When Nb2PdSn2 (Pbcm) is calculated with PBEsol, the density is 9.19 g/cm³ and the states at Fermi level is 0.55 per eV per atom.
When MgNi2Bi (P-3) is calculated with r2SCAN+rVV10, the density is 8.29 g/cm³, the energy above competing phases is 98 meV/atom, the cohesive energy is 3.60 eV/atom and the states at Fermi level is 0.56 per eV per atom.
When YBiHfO5 (Pna21) is calculated with r2SCAN+rVV10, the formation energy is -3.04 eV/atom.
We ran r²SCAN on CuZr2MoN4 (P321) and found that its magnetic moment is 0.00 μB/atom.
When ScIrSbTe5 (R3m) is calculated with r2SCAN+rVV10, the theoretical band gap is 0.00 eV.
When NbTc2Sb (Fm-3m) is calculated with r²SCAN, the density is 10.52 g/cm³, the cohesive energy is 5.63 eV/atom and the states at Fermi level is 0.124 per eV per atom.
When Tl2Cd3Te4 (Ibam) is calculated with HSE06, the theoretical least direct gap is 1.17 eV and the theoretical band gap with spin-orbit coupling is 0.76 eV.
We ran r2SCAN+rVV10 on BiMg2Se3F (R-3) and found that its density is 5.62 g/cm³, its energy above competing phases is 44 meV/atom and its cohesive energy is 3.74 eV/atom.
We ran r2SCAN+rVV10 on MnRh3Sb4 (P63/mmc) and found that its formation energy is -0.38 eV/atom.
We ran r2SCAN+U on the (010) surface of La3Mg4Sb5O21 (P1) and found that its surface energy is 1.32 J/m2.
We ran diffusion Monte Carlo on cohesion (with LDA's fixed nodes) on LiBeSbO4 (Pnma) and found that its cohesive energy by diffusion Monte Carlo is 4.91 eV per atom.
When AgAlTi2O6 (C2/m) is calculated with r²SCAN, the density is 4.34 g/cm³, the energy above competing phases is 107 meV/atom and the cohesive energy is 6.05 eV/atom.
When the (023) surface of Nb2V4O9 (Cc) is calculated with r²SCAN (remark: may be polar), the surface energy is 1.51 J/m2.
When ScSbN (Pmma) is calculated with r2SCAN+rVV10, the volume is 18.0 Å³/atom.
When SrTaSO7 (P1) is calculated with r²SCAN, the volume is 13.4 Å³/atom.
We ran PBEsol+DMFT at 600 K, paramagnetic on MgFeV4O12 (P2/m) (double counting: following, bands: pbesol, kelvin: 600) and found that its gap of the paramagnet by DMFT is 0.8 eV, its paramagnet's largest lasting local moment along one axis by DMFT is 3.82 μB and its largest instantaneous local moment along one axis by DMFT is 3.86 μB.
We ran r²SCAN on SrGa2As2O7 (R32) and found that its volume is 16.2 Å³/atom.
When LaMg2H7 (P41212) is calculated with r²SCAN, the shear modulus is 48 GPa and the Young's modulus is 116 GPa.
We ran r2SCAN+rVV10 on Li9Fe10Se12S8 (I-4) (remark: the magnetic order is undecided) and found that its magnetic moment is 0.00 μB/atom.
When CuPdO2 (Pmmm) is calculated with r²SCAN, the theoretical band gap is 0.00 eV.
We ran r²SCAN on Fe3RhSi4 (R3) and found that its formation energy is -0.39 eV/atom.
We ran r2SCAN+rVV10 on Y2MnBBi (P-1) (remark: the magnetic order is undecided) and found that its largest atomic moment is 3.23 μB, its magnetisation is 0.00 T, its size of the spin polarisation at Fermi level is 0.00 % and its lead of parallel spins over the best other order is -3 meV per magnetic atom.
When the (010) surface of K3SiTe3 (C2/m) is calculated with r²SCAN, the surface energy is 0.23 J/m2.
When FeRhAl2 (P4/mmm) (double counting: fixed, bands: r2scan, kelvin: 600) is calculated with r2SCAN+DMFT at 600 K with a fixed double counting, the magnetic ions' share of the states at the poorer edge of the gap by DMFT, taken as 0 if there is no gap or a wide band sets it is 0.00 %.